{"compound": "(1 1 1)-oriented Cu2PtGa surface", "space_group": "P4/mmm, #123", "method": "DFT-r2SCAN", "surface energy [J m⁻²]": 1.2}
{"compound": "(1 1 0)-oriented CdAsP surface", "space_group": "Pna2_1, #33", "method": "DFT-r2SCAN", "surface energy [J m⁻²]": 0.5}
{"compound": "(1 1 0)-oriented YIn2Sn surface", "space_group": "P4/mmm, #123", "method": "DFT-r2SCAN", "surface energy [J m⁻²]": 0.7}
{"compound": "calcium ferrite (CaFe2O4)", "system": "(0 0 1) surface", "method": "r²SCAN+U+rVV10", "surface energy [J m⁻²]": 1.6}